First-principles data

* Co2PdNi2 in I4mm, (110) surface, 3.5 Å film: MACE-MPA-0 (machine-learned potential) surface formation energy 2.0 J m-2
* TiBrCl in #129, (100)-oriented surface, 4.4-Å-thick slab: DFT-LDA surface formation energy 0.4 J m-2
* IrCu2Al3 in #65, (100)-oriented surface, 8.4-Å-thick slab: DFT (PBE) (remark: doubtful: it includes the strain energy of another functional's geometry) surface formation energy 1.1 J m-2
* CuAl3 in C2/m, (010) surface, 4.2 Å film: PET-OMat-S (machine-learned potential) surface formation energy 1.1 J m-2
* ScTaFe2 in #225, (110)-oriented surface, 8.6-Å-thick slab: LDA (VWN) (remark: doubtful: it includes the strain energy of another functional's geometry) surface formation energy 2.6 J m-2
* Cu5Zn in #164, (10-10)-oriented surface, 6.6-Å-thick slab: DFT (PBEsol) surface formation energy 1.6 J m-2
* MoPt in #51, (100)-oriented surface, 4.5-Å-thick slab: PET-MAD-S 1.6 (machine-learned potential) surface formation energy 2.3 J m-2
* WMoGeSi3 in #38, (010)-oriented surface, 9.1-Å-thick slab: SevenNet-l3i5 (machine-learned potential) surface formation energy 1.5 J m-2
* TaNbAsP in Imm2, (010) surface, 8.5 Å film: DFT (PBEsol) surface formation energy 2.8 J m-2
* ZrSnO4 in #141, (001)-oriented surface, 3.4-Å-thick slab: LAK (remark: doubtful: it includes the strain energy of another functional's geometry) surface formation energy 1.6 J m-2
* β-GaAlO3, (001)-oriented surface, 11.1-Å-thick slab: DFT (PBE) (remark: doubtful: it includes the strain energy of another functional's geometry) surface formation energy 1.3 J m-2
* WC-type NbN, (11-20)-oriented surface, 7.3-Å-thick slab: SevenNet-l3i5 (machine-learned potential) surface formation energy 2.8 J m-2
* θ-Al2O3 in #12, (100)-oriented surface, 17.4-Å-thick slab: DFT (PBEsol) (remark: doubtful: it includes the strain energy of another functional's geometry) surface formation energy 0.8 J m-2 [experiment: Al2O3 (phase not stated): mean surface energy 0.905 J/m² (polycrystal)]
* CoAl in #187, (11-20)-oriented surface, 5.4-Å-thick slab: DFT (PBEsol) surface formation energy 2.2 J m-2
* wurtzite ZnS, (10-10)-oriented surface, 6.7-Å-thick slab: PET-OMat-S (machine-learned potential) surface formation energy 0.4 J m-2
* ordered CsBr0.5I0.5 in #123, (110)-oriented surface, 15.5-Å-thick slab: MACE-MPA-0 (machine-learned potential) surface formation energy 0.1 J m-2
* AlN, (10-10)-oriented surface, 5.4-Å-thick slab: r2SCAN meta-GGA (remark: doubtful: it includes the strain energy of another functional's geometry) surface formation energy 2.3 J m-2
* defect stannite ZnIn2Se4, (101)-oriented surface, 5.1-Å-thick slab: DFT (PBEsol) surface formation energy 0.3 J m-2
* hydrophilite (CaCl2), (010)-oriented surface, 13.0-Å-thick slab: r2SCAN meta-GGA surface formation energy 0.3 J m-2
* NbPSe in #71, (100)-oriented surface, 5.1-Å-thick slab: DFT (PBE) (remark: doubtful: it includes the strain energy of another functional's geometry) surface formation energy 1.2 J m-2
* RuCo in #166, (11-20)-oriented surface, 3.9-Å-thick slab: SevenNet-0 (machine-learned potential) (remark: not the ground state) surface formation energy 2.8 J m-2
* CaF2-type NiSi2, (111)-oriented surface, 18.7-Å-thick slab: optB88-vdW (remark: doubtful: it includes the strain energy of another functional's geometry) surface formation energy 1.1 J m-2
* AlTaO4 in #13, (001)-oriented surface, 4.9-Å-thick slab: DFT (PBEsol) surface formation energy 1.5 J m-2
* Pt2Ni2GeSi in P3m1, (11-20) surface, 3.9 Å film: SevenNet-l3i5 (machine-learned potential) surface formation energy 1.3 J m-2